* aqueous cleavage of the Si-O bond of Si(OH)3-OCH3 (a cluster model of deposited SiO2) by HF with H3O⁺, associative reaction path, 1 M etchant as a preformed complex, 3 added explicit waters: r²SCAN-D4/SMD//B3LYP-D4 (remark: this method missed its lab check) Gibbs free energy of the reactant complex relative to the separated reactants at 25 °C 18.1 kJ mol⁻¹, free energy of TS1 with respect to the isolated reactants at 25 °C (Si–F formation with 3 H transfers) 50.8 kJ mol⁻¹, ΔG(INT) vs. separated reactants (adduct, 25 °C) 11.0 kJ mol⁻¹, Gibbs free energy of TS2 (Si–O bond cleavage) relative to the separated reactants at 25 °C 18.1 kJ mol⁻¹, relative Gibbs energy of the post-reaction complex (25 °C, separated reactants as zero) -15.6 kJ mol⁻¹
* amorphous Si3N4 terminated with 4.3 F atoms and 4.3 NH groups per nm², etch step (*N)2SiF2 + HF(g) → (*N)SiF3 + *NH (HF breaking the Si-N back bond; once the site has reacted with 1 HF), Si center, neighbors before reaction F (1.58 Å), F (1.58 Å), N (1.72 Å) and N (1.74 Å), scission of the 1.72 Å bond, 1.16 nm² cell: HSE06-D3(BJ)//r²SCAN+rVV10 (remark: r2SCAN+rVV10 missed its lab check on barriers; its edge-sharing tetrahedra may be unusually reactive; one patch of a glass that a learned potential made; one site of one small amorphous model; the surface is metastable, as it has a lower form) E(TS) − E(adsorbed reactants) 1.16 eV, barrier height relative to the separated reactants 0.76 eV, backward barrier 1.69 eV
* amorphous In-Ga-Zn oxide (In:Ga:Zn = 1:4:1), O atom (bonded to 2 Ga and 1 Zn; 1.58 Å from the defect) at an O vacancy holding two H (charge +2; as one H on metal and a hydroxyl; the missing O was bonded to 1 In and 2 Ga; nearest metals Ga at 1.6 Å, Ga at 2.0 Å, In at 2.6 Å, Ga at 3.2 Å and Ga at 3.3 Å): HSE06 on r²SCAN geometries (remark: such values missed their lab check; a learned potential made the glass) nuclear quadrupole coupling constant C_Q of ¹⁷O 3.88 MHz
* gas-phase dissociation AlCl(NHtBu) → Al(NHtBu) + Cl: B2GP-PLYP-D3(BJ)//ωB97X-D3(BJ) (remark: not checked against measurements) energy required to break the bond at T = 0 K 3.35 eV
* hydroxylated wurtzite ZnO(10-10), with 3.0 terminal OH, 3.0 bridging OH and 3.0 H2O per nm², reaction O-H* + ZrCl4 → O-ZrCl3* + HCl (first ligand exchange), 1.34 nm² cell: RPBE//r²SCAN+rVV10 (remark: not checked against measurements) reaction energy at the most stable site found, from separated reactants to separated products 0.54 eV
* capacitor at V = 0 (film: wurtzite Al0.67Sc0.33N (0001), both electrodes: IrAl (001) with Al termination), 8-cation-layer monodomain film, minority cations ordered in zigzag chains, sharp interfaces, CsCl-structure IrAl electrodes strained to the film lattice: r²SCAN+rVV10 (remark: not checked against measurements) algebraically smaller principal strain of the electrode made commensurate with the film (compression negative) -5.7 %, max. principal electrode strain for lattice matching to the film (tensile > 0) -1.6 %
* Si4O5N2 in non-crystalline form, one He atom, at rest in the lowest-energy site of one cell, centered 2.82 Å from the nearest atom of the pristine glass, shortest contact He–O 2.83 Å: r²SCAN+rVV10 (remark: a learned potential made the glass) rigid-host harmonic ω_max of the guest 190 cm^-1, 2nd highest guest harmonic frequency in the frozen-host approximation 110 cm^-1, 3rd highest harmonic vibrational wavenumber of the guest in the rigid glass 80 cm^-1
* the reaction CH3N* → CH2N* + H* on Si-terminated CoSi2(111): rev-vdW-DF2 (remark: this method missed its lab check) reaction barrier measured from the adsorbed reactant 0.68 eV
* O vacancy in amorphous HfO2 stack with TiN(111) electrodes and 5.2 extra O per nm², 1.6 Å from the terminating plane of the electrode at interface 2, local bonding 3 Hf + 3 Ti, density per area 8.6×10¹³ cm⁻²: LAK (remark: one site in one model; the oxide holds a little charge at the Fermi level; only its sign was checked against measurements) change in the barrier to electrons at the gate electrode (positive when the effective work function goes up) -0.18 eV
* H_i in amorphous InGaZnO4 generated with a cooling rate of 270 K/ps, Ga–H–Zn bridge in charge state -1, Ga–H 1.67 Å, H–Zn 1.82 Å, min. H···O separation 2.44 Å: DFT (r2SCAN) (remark: a learned potential made the glass; this method's wavenumbers just missed their lab check) maximum harmonic vibrational wavenumber of H 1597 cm^-1, net Bader charge of H -0.47 e
* gas-phase dissociative electron attachment e⁻ + InMe(NHMe) → In(NHMe) + CH3⁻: B2GP-PLYP-D3(BJ)//ωB97X-D3(BJ) (remark: not checked against measurements) thermodynamic threshold energy at 0 K 0.77 eV
* pristine TiN(100), reaction Ru(PhEt)(Et-chd) → Ru(PhEt)* + Et-chd* (Ru(PhEt)(Et-chd) = (1-ethyl-1,4-cyclohexadiene)(ethylbenzene)ruthenium) at a full inhibitor layer of acetic acid (bound by AcOH → C2H3O2* + ½ H2; 5.6 per nm²), cell footprint 1.78 nm², gas pressure set to 10 Pa: transition-state theory on rev-vdW-DF2//r²SCAN+rVV10 (remark: not checked against measurements; a structure isn't fully relaxed; from a constrained structure, not a true saddle; with estimated vibrations) log10 of the reactive uptake coefficient at 250 °C -52.6